Relaxed structures from a DFT study of Ni on Ga's site at the As core of the 30° Shockley partial in GaAs (F-43m)

They can include metastable forms and reference structures, such as a clean host or a free molecule. Learned potentials proposed many of the starting structures, and made any amorphous part.

The defect in the dipole's cell (As288Ga287Ni, net moment 1 μB), relaxed in r2SCAN:
576
Lattice="21.4436 -19.6645 0.9696 20.3312 19.6645 -0.8532 0 0 16.0337" pbc="T T T"
As 12.493 9.394 -0.371
Ga 28.719 10.224 -0.283
As 17.182 6.117 -0.195
As 24.148 6.121 -0.155
Ga 19.505 6.932 -0.159
Ga 26.454 6.936 -0.206
As 19.485 9.387 -0.168
As 26.424 9.388 -0.207
Ga 14.827 10.206 -0.241
Ga 21.803 10.204 -0.159
As 14.856 12.67 -0.21
Ga 24.214 3.668 -0.103
As 21.808 12.66 -0.121
Ga 17.188 13.484 -0.134
Ga 24.119 13.481 -0.146
As 24.147 15.935 -0.067
As 17.255 15.941 -0.046
Ga 19.586 16.776 -0.017
Ga 26.861 -2.86 0.232
Ga 12.986 -2.934 0.322
As 31.645 -3.587 0.391
Ga 10.72 -6.298 0.477
Ga 31.625 -6.07 0.49
As 10.749 -3.889 0.496
As 8.388 -7.006 0.606
Ga 6.111 -2.889 0.736
Ga 34.002 -2.808 0.859
As 6.171 -0.42 0.869
Ga 3.922 0.443 0.965
As 41.228 -0.424 1.102
Ga 38.938 0.412 1.163
As 4.221 2.886 1.204
As 34.165 -0.365 1.28
Ga 6.581 3.688 1.269
As 6.638 6.143 1.364
Ga 34.489 3.749 1.507
As 34.525 6.192 1.539
Ga 8.993 6.901 1.534
Ga 11.33 10.245 1.607
As 11.419 2.776 1.659
As 32.189 2.996 1.674
As 13.683 6.117 1.706
Ga 29.906 6.996 1.673
As 29.888 9.436 1.698
As 9.569 -0.632 1.849
Ga 13.726 3.656 1.776
Ga 27.677 3.677 1.847
As 27.619 6.134 1.789
Ga 16.009 6.937 1.795
Ga 22.985 6.931 1.849
As 15.999 9.395 1.778
As 22.957 9.384 1.842
Ga 18.324 10.209 1.834
Ga 25.267 10.199 1.807
As 25.26 12.65 1.841
As 18.414 2.851 1.893
As 25.379 2.854 1.905
Ga 20.731 3.664 1.909
As 20.671 6.117 1.854
As 18.341 12.666 1.873
Ga 20.662 13.486 1.894
As 23.214 -0.421 2.04
As 30.044 -0.409 1.951
Ga 18.53 0.402 2.038
Ga 25.516 0.401 2.003
As 20.715 15.943 1.98
Ga 23.031 16.776 1.965
As 16.214 -0.424 2.067
Ga 11.768 0.357 2.066
As 18.731 -16.787 2.211
Ga 21.043 -15.957 2.177
As 21.041 -3.686 2.187
Ga 16.4 -2.87 2.214
Ga 23.353 -2.872 2.187
As 21.106 -13.502 2.253
Ga 16.497 -12.667 2.315
Ga 23.427 -12.684 2.26
As 16.5 -10.217 2.34
As 23.449 -10.228 2.288
Ga 18.81 -9.405 2.293
Ga 25.775 -9.415 2.329
As 18.788 -6.953 2.275
As 25.768 -6.958 2.302
Ga 21.1 -6.138 2.256
As 14.117 -3.717 2.334
As 28.053 -3.681 2.279
Ga 30.374 -2.823 2.317
Ga 14.153 -6.165 2.364
Ga 28.094 -6.138 2.373
Ga 9.557 -3.018 2.441
Ga 32.171 0.654 2.375
As 30.455 -10.277 2.47
Ga 11.872 -9.437 2.471
As 11.855 -6.994 2.503
As 32.795 -6.94 2.529
Ga 7.231 -6.202 2.627
As 7.25 -3.761 2.687
Ga 35.137 -6.154 2.752
As 35.193 -3.695 2.84
Ga 7.493 0.415 2.784
Ga 37.549 -2.891 2.937
As 2.847 -0.423 2.977
Ga 0.559 0.42 3.036
As 37.793 -0.437 3.148
Ga 35.51 0.367 3.245
As 7.792 2.831 3.262
As 35.616 2.858 3.462
Ga 10.174 3.571 3.588
As 10.166 6.06 3.581
Ga 33.376 6.992 3.564
As 12.495 9.401 3.64
Ga 31.082 3.847 3.689
As 31.048 6.262 3.681
Ga 12.493 6.924 3.686
Ga 28.734 10.223 3.724
As 14.919 2.848 3.827
As 28.839 2.861 3.839
As 17.185 6.122 3.816
Ga 26.46 6.946 3.799
As 19.488 9.391 3.841
As 26.429 9.397 3.8
Ga 14.827 10.217 3.77
As 14.849 12.681 3.802
As 21.908 2.851 3.923
Ga 17.243 3.668 3.882
Ga 24.213 3.667 3.902
As 24.154 6.122 3.85
Ga 19.507 6.935 3.852
Ga 21.805 10.208 3.85
As 21.817 12.665 3.887
Ga 17.181 13.487 3.88
Ga 24.13 13.486 3.863
As 24.183 15.945 3.939
As 19.74 -0.418 4.038
Ga 22.042 0.401 4.026
Ga 28.912 0.379 3.975
As 17.238 15.943 3.975
Ga 19.566 16.775 3.998
As 26.626 -0.424 4.05
Ga 15.053 0.404 4.075
As 22.185 -16.783 4.174
Ga 17.578 -15.961 4.233
Ga 24.514 -15.953 4.185
As 17.573 -3.689 4.215
As 24.53 -3.692 4.215
Ga 19.873 -2.868 4.179
Ga 26.848 -2.869 4.248
As 12.741 -0.442 4.207
As 17.637 -13.501 4.303
As 24.586 -13.498 4.267
Ga 19.949 -12.683 4.266
Ga 26.919 -12.685 4.328
As 19.964 -10.226 4.294
As 26.952 -10.224 4.346
Ga 22.281 -9.411 4.289
As 22.265 -6.956 4.269
Ga 17.627 -6.141 4.28
Ga 24.586 -6.146 4.291
Ga 12.943 -2.886 4.323
As 13.046 -10.237 4.443
Ga 15.347 -9.412 4.359
Ga 29.29 -9.418 4.448
As 15.325 -6.965 4.353
As 29.302 -6.941 4.4
As 31.662 -3.585 4.395
Ga 10.672 -6.144 4.504
Ga 31.631 -6.07 4.494
As 10.641 -3.669 4.528
As 8.384 -6.994 4.614
Ga 6.171 -2.904 4.737
As 6.411 -0.439 4.843
Ga 34.043 -2.846 4.852
Ga 32.256 0.65 4.86
Ga 4.09 0.417 4.95
As 41.161 -0.424 5.131
Ga 38.871 0.415 5.204
As 4.249 2.875 5.204
As 34.38 -0.431 5.275
Ga 6.597 3.68 5.261
As 6.647 6.14 5.362
Ga 34.509 3.755 5.486
As 34.532 6.197 5.548
Ga 8.989 6.926 5.545
As 32.227 2.976 5.638
Ga 11.33 10.254 5.616
As 11.384 2.783 5.701
As 13.676 6.112 5.723
Ga 29.9 7.006 5.712
As 29.888 9.442 5.72
Ga 13.722 3.647 5.8
Ga 27.667 3.682 5.825
As 27.614 6.138 5.798
Ga 16.007 6.934 5.805
As 15.998 9.394 5.784
As 22.96 9.386 5.85
Ga 18.325 10.207 5.842
Ga 25.269 10.197 5.816
As 30.242 -0.352 5.944
As 18.435 2.857 5.904
As 25.37 2.854 5.913
Ga 20.745 3.67 5.919
As 20.68 6.122 5.862
Ga 22.991 6.934 5.855
As 25.259 12.648 5.855
As 18.344 12.664 5.878
Ga 20.664 13.486 5.899
As 16.305 -0.422 6.046
Ga 18.592 0.408 6.03
Ga 25.475 0.4 6.037
As 20.721 15.942 5.979
Ga 23.037 16.781 5.959
As 23.183 -0.423 6.06
As 18.716 -16.786 6.222
Ga 21.032 -15.955 6.189
As 21.036 -3.686 6.2
Ga 16.411 -2.872 6.211
Ga 23.348 -2.873 6.198
As 21.102 -13.5 6.262
Ga 16.501 -12.662 6.325
Ga 23.422 -12.677 6.27
As 23.451 -10.221 6.296
Ga 18.81 -9.403 6.304
Ga 25.778 -9.407 6.339
As 18.785 -6.951 6.289
As 25.776 -6.948 6.31
Ga 21.097 -6.138 6.267
As 14.12 -3.707 6.307
As 28.077 -3.662 6.283
Ga 30.403 -2.786 6.315
Ga 11.633 0.388 6.283
As 16.5 -10.211 6.358
Ga 14.16 -6.158 6.36
Ga 28.107 -6.126 6.377
As 30.454 -10.262 6.481
Ga 11.875 -9.443 6.45
As 11.866 -7.003 6.452
As 32.792 -6.934 6.54
Ga 7.23 -6.211 6.643
Ga 9.529 -3.002 6.648
As 7.23 -3.771 6.73
Ga 35.133 -6.148 6.773
As 35.179 -3.689 6.877
As 2.874 -0.417 6.926
Ga 37.53 -2.878 6.959
Ga 0.585 0.421 6.999
Ga 7.359 0.436 6.965
As 37.712 -0.418 7.204
As 9.527 -0.608 7.278
Ga 35.414 0.444 7.335
As 7.759 2.858 7.287
As 35.6 2.903 7.482
Ga 10.151 3.605 7.618
As 10.155 6.084 7.593
Ga 33.37 6.998 7.573
As 12.496 9.408 7.648
Ga 31.084 3.73 7.675
As 31.068 6.184 7.68
Ga 12.489 6.935 7.697
Ga 28.723 10.228 7.736
As 14.948 2.855 7.836
As 28.811 2.885 7.837
As 17.195 6.134 7.824
Ga 26.456 6.938 7.811
As 26.427 9.39 7.81
Ga 14.831 10.216 7.778
As 14.858 12.676 7.808
Ga 28.997 0.439 7.908
As 21.911 2.852 7.937
Ga 17.259 3.683 7.887
Ga 24.215 3.67 7.914
As 24.15 6.123 7.862
Ga 19.515 6.942 7.86
As 19.49 9.395 7.85
Ga 21.806 10.208 7.859
As 21.809 12.663 7.897
Ga 17.19 13.488 7.884
Ga 24.119 13.479 7.872
As 24.144 15.934 7.95
As 26.695 -0.411 8.025
As 17.256 15.944 7.972
Ga 19.588 16.778 8.002
As 19.728 -0.415 8.069
Ga 15.217 0.416 8.054
Ga 22.027 0.4 8.052
As 22.192 -16.783 8.173
Ga 17.579 -15.958 8.249
Ga 24.521 -15.954 8.182
As 17.562 -3.684 8.229
As 24.54 -3.684 8.22
Ga 19.865 -2.865 8.192
Ga 26.861 -2.86 8.247
As 12.972 -0.445 8.182
As 17.638 -13.5 8.313
As 24.588 -13.499 8.267
Ga 19.95 -12.681 8.276
Ga 26.922 -12.693 8.33
As 19.969 -10.225 8.302
Ga 22.285 -9.408 8.298
As 22.271 -6.953 8.276
Ga 17.618 -6.136 8.293
Ga 24.592 -6.139 8.298
Ga 12.992 -2.903 8.327
As 26.952 -10.229 8.353
Ga 15.333 -9.399 8.373
As 15.307 -6.943 8.372
As 29.297 -6.938 8.412
As 31.645 -3.586 8.408
As 13.026 -10.215 8.457
Ga 29.286 -9.413 8.459
Ga 10.731 -6.295 8.501
Ga 31.625 -6.069 8.507
As 10.762 -3.887 8.517
As 8.395 -7.003 8.623
Ga 6.107 -2.897 8.75
Ga 34.002 -2.808 8.876
As 6.152 -0.424 8.895
Ga 3.912 0.444 8.993
As 41.23 -0.423 9.123
Ga 38.939 0.412 9.181
As 4.22 2.888 9.219
As 34.165 -0.365 9.296
Ga 6.581 3.689 9.282
As 6.636 6.147 9.38
Ga 34.489 3.748 9.524
As 34.526 6.191 9.556
Ga 8.982 6.926 9.563
Ga 11.329 10.252 9.627
As 11.423 2.82 9.684
As 32.189 2.996 9.691
As 13.689 6.133 9.726
Ga 29.908 7.001 9.692
As 29.892 9.443 9.718
As 9.608 -0.604 9.809
Ga 13.74 3.676 9.797
As 27.621 6.138 9.807
Ga 16.016 6.947 9.812
As 16.003 9.403 9.795
Ga 25.273 10.206 9.823
As 18.432 2.86 9.917
As 25.38 2.856 9.922
Ga 20.744 3.673 9.929
Ga 27.678 3.68 9.865
As 20.679 6.125 9.873
Ga 22.992 6.938 9.867
As 22.963 9.391 9.859
Ga 18.328 10.214 9.852
As 18.344 12.671 9.891
As 25.268 12.657 9.858
Ga 20.664 13.489 9.912
As 30.042 -0.408 9.968
Ga 25.518 0.402 10.02
As 20.718 15.945 9.999
Ga 23.036 16.778 9.984
As 16.293 -0.414 10.105
As 23.217 -0.419 10.058
Ga 11.8 0.421 10.146
Ga 18.583 0.413 10.073
As 18.73 -16.788 10.227
Ga 21.042 -15.957 10.194
As 21.044 -3.685 10.204
Ga 16.41 -2.862 10.234
Ga 23.355 -2.87 10.204
As 21.107 -13.502 10.269
Ga 16.497 -12.667 10.332
Ga 23.427 -12.684 10.277
As 23.45 -10.227 10.305
Ga 18.812 -9.404 10.309
Ga 25.775 -9.413 10.346
As 18.79 -6.952 10.292
As 25.767 -6.956 10.319
Ga 21.102 -6.138 10.272
As 28.052 -3.68 10.296
Ga 30.373 -2.822 10.334
As 16.502 -10.216 10.357
Ga 14.149 -6.126 10.392
Ga 28.094 -6.137 10.389
As 14.107 -3.66 10.364
Ga 9.566 -2.99 10.448
Ga 32.17 0.654 10.391
As 30.45 -10.26 10.493
Ga 11.876 -9.428 10.494
As 11.861 -6.982 10.529
As 32.795 -6.935 10.548
Ga 7.239 -6.192 10.642
As 7.261 -3.748 10.701
Ga 35.137 -6.152 10.771
Ga 7.509 0.422 10.781
As 35.193 -3.693 10.859
Ga 37.55 -2.891 10.955
As 2.848 -0.422 11.005
Ga 0.559 0.421 11.06
As 37.792 -0.437 11.166
Ga 35.509 0.367 11.262
As 7.799 2.838 11.267
As 35.617 2.857 11.478
Ga 10.182 3.575 11.633
As 10.162 6.067 11.597
Ga 33.378 6.992 11.581
Ga 31.083 3.847 11.706
As 31.049 6.263 11.698
Ga 12.486 6.924 11.706
As 12.494 9.401 11.659
Ga 28.739 10.237 11.743
As 14.929 2.858 11.841
As 17.189 6.128 11.833
Ga 26.465 6.953 11.817
As 26.436 9.407 11.817
Ga 14.825 10.215 11.788
As 14.848 12.68 11.82
As 21.915 2.854 11.944
As 28.84 2.862 11.856
Ga 17.251 3.677 11.901
Ga 24.218 3.672 11.921
As 24.16 6.127 11.869
Ga 19.511 6.941 11.87
As 19.491 9.395 11.858
Ga 21.809 10.213 11.868
As 21.823 12.67 11.904
Ga 17.181 13.486 11.898
Ga 24.137 13.493 11.88
Ga 28.911 0.38 11.993
As 17.238 15.943 11.992
As 24.196 15.952 11.956
Ga 19.567 16.774 12.015
As 19.764 -0.417 12.073
As 26.626 -0.423 12.069
Ga 15.067 0.413 12.067
Ga 22.058 0.403 12.053
As 22.185 -16.782 12.191
Ga 17.578 -15.963 12.249
Ga 24.514 -15.952 12.201
As 17.578 -3.689 12.234
As 24.53 -3.692 12.232
Ga 19.878 -2.868 12.198
As 17.639 -13.503 12.318
As 24.585 -13.497 12.284
Ga 19.95 -12.683 12.282
Ga 26.918 -12.684 12.345
As 19.965 -10.226 12.31
Ga 22.282 -9.41 12.306
As 22.266 -6.956 12.286
Ga 17.632 -6.139 12.298
Ga 24.586 -6.145 12.308
Ga 26.849 -2.868 12.265
As 12.733 -0.31 12.334
As 26.951 -10.222 12.364
Ga 15.348 -9.407 12.372
As 15.328 -6.957 12.365
As 29.3 -6.935 12.42
As 31.661 -3.584 12.413
Ga 12.937 -2.793 12.37
As 13.048 -10.235 12.462
Ga 29.287 -9.41 12.471
Ga 10.678 -6.111 12.522
Ga 31.631 -6.068 12.513
As 10.648 -3.622 12.546
As 8.393 -6.975 12.632
Ga 6.186 -2.89 12.755
Ga 34.042 -2.846 12.869
As 6.448 -0.43 12.859
Ga 32.255 0.649 12.876
Ga 4.112 0.418 12.969
As 41.159 -0.425 13.15
Ga 38.869 0.415 13.222
As 4.251 2.876 13.218
As 34.38 -0.431 13.292
Ga 6.599 3.677 13.268
As 6.648 6.139 13.377
Ga 34.51 3.753 13.503
As 34.534 6.195 13.564
Ga 8.993 6.92 13.565
Ga 11.329 10.252 13.635
As 11.329 2.589 13.666
As 32.227 2.975 13.655
As 13.649 6.064 13.733
Ga 29.902 7.007 13.728
As 29.889 9.446 13.736
Ga 13.65 3.575 13.797
Ga 27.669 3.683 13.843
As 27.616 6.14 13.815
Ga 15.987 6.906 13.819
As 15.987 9.374 13.801
Ga 25.277 10.211 13.833
As 18.433 2.856 13.921
As 25.373 2.855 13.932
Ga 20.745 3.671 13.936
As 20.681 6.124 13.879
Ga 22.994 6.939 13.872
As 22.966 9.394 13.867
Ga 18.317 10.196 13.859
As 18.341 12.656 13.895
As 25.275 12.667 13.872
Ga 20.662 13.482 13.915
As 30.242 -0.352 13.961
As 20.722 15.94 13.995
Ga 23.04 16.78 13.975
As 16.295 -0.423 14.054
As 23.189 -0.423 14.086
Ga 18.586 0.407 14.051
Ga 25.48 0.401 14.059
As 18.717 -16.786 14.24
Ga 21.033 -15.955 14.206
As 21.039 -3.687 14.219
Ga 16.407 -2.872 14.225
Ga 23.35 -2.873 14.217
As 21.102 -13.5 14.279
Ga 16.503 -12.664 14.338
Ga 23.422 -12.677 14.287
As 23.451 -10.221 14.314
Ga 18.812 -9.403 14.321
As 18.787 -6.952 14.306
As 25.776 -6.948 14.328
Ga 21.099 -6.139 14.285
As 14.115 -3.703 14.32
As 28.076 -3.661 14.301
Ga 30.402 -2.786 14.333
Ni 11.57 0.305 14.276
As 16.503 -10.214 14.369
Ga 25.778 -9.407 14.357
Ga 14.16 -6.155 14.369
Ga 28.106 -6.124 14.397
As 30.453 -10.265 14.5
Ga 11.875 -9.438 14.465
As 11.864 -6.995 14.465
As 32.791 -6.935 14.558
Ga 7.249 -6.178 14.661
Ga 9.568 -2.906 14.667
Ga 35.131 -6.15 14.79
As 7.266 -3.725 14.753
As 35.178 -3.689 14.894
As 2.88 -0.417 14.937
Ga 37.529 -2.879 14.976
Ga 0.588 0.421 15.014
Ga 7.412 0.442 14.984
As 37.709 -0.418 15.221
As 7.75 2.864 15.302
As 9.656 -0.488 15.353
Ga 35.413 0.444 15.352
As 35.6 2.903 15.499
Ga 10.166 3.53 15.59
As 10.163 6.037 15.593
Ga 33.37 6.996 15.587
Ga 31.085 3.729 15.692
As 31.068 6.182 15.696
Ga 12.482 6.915 15.707
As 14.911 2.83 15.836
Ga 28.999 0.439 15.926
As 28.812 2.884 15.854
Ga 17.232 3.663 15.897
As 26.698 -0.411 16.045
Ga 15.111 0.385 16.018
As 21.908 2.85 15.954
As 12.841 -0.507 16.068
As 19.716 -0.418 16.089
Ga 22.019 0.398 16.073
As 22.195 -16.783 16.19
Ga 24.524 -15.955 16.198
As 17.558 -3.686 16.244
As 24.54 -3.685 16.238
Ga 19.862 -2.869 16.208
Ga 17.579 -15.958 16.266
As 17.638 -13.499 16.33
As 24.589 -13.499 16.284
Ga 19.949 -12.681 16.293
Ga 26.924 -12.697 16.345
As 19.968 -10.225 16.32
Ga 22.285 -9.409 16.316
As 22.271 -6.954 16.294
Ga 17.618 -6.138 16.309
Ga 24.592 -6.14 16.316
As 26.952 -10.232 16.37
Ga 15.336 -9.408 16.382
As 15.31 -6.956 16.376
As 29.296 -6.941 16.43
As 13.027 -10.217 16.469
Ga 29.287 -9.417 16.477
